Calculated properties

DFT-r2SCAN predicts that TlRbLi₂Se₂ (P4mm, #99) has a conduction-band effective mass of 0.56 m0.
DFT-PBEsol gives SrMg₂AsP (Cmme, #67) (superlattice period 2 + 2) (remark: doubtful: the gap is so narrow that the bands may be inverted) a conduction-band effective mass of 0.26 m0.
LAK predicts that cadmium germanium nitride (I-42d, #122) has a conduction-band effective mass of 0.14 m0.
DFT-HSE06 predicts that ScAlTe₃ (Pmm2, #25) (superlattice period 2 + 2) has a conduction-band effective mass of 1.98 m0.
TM predicts that ordered GeIn₀.₅Ga₀.₅BiSe (P3m1, #156) (superlattice period 1 + 1) (remark: doubtful) has a conduction-band effective mass of 0.56 m0.
LMBJ predicts that ordered Sn₀.₁₂₅Ge₀.₁₂₅Si₀.₇₅ (I-4, #82) (superlattice period 1 + 1) has a conduction-band effective mass of 0.30 m0.
r²SCAN+D3(BJ) predicts that BaHOBr (P6₃mc, #186) has a conduction-band effective mass of 0.38 m0.
r²SCAN-L gives TlRbLi₂TeSe (Pm, #6) (superlattice period 2 + 2) (remark: doubtful) a conduction-band effective mass of 0.41 m0.
HSE06+D3 predicts that SnSeS (P3m1, #156) (superlattice period 4 + 4) has a conduction-band effective mass of 0.37 m0.
r²SCAN+rVV10 predicts that wurtzite magnesium monosulfide (P6₃mc, #186) has a conduction-band effective mass of 0.27 m0.
DFT-PBEsol predicts that ordered Ba₀.₅Sr₀.₅InSnH (Pc, #7) (superlattice period 2 + 2) (remark: doubtful) has a conduction-band effective mass of 0.24 m0.
TASK predicts that ordered Sc₀.₅Al₀.₂₅Ga₀.₂₅N (Pm, #6) (superlattice period 1 + 1) has a conduction-band effective mass of 0.39 m0.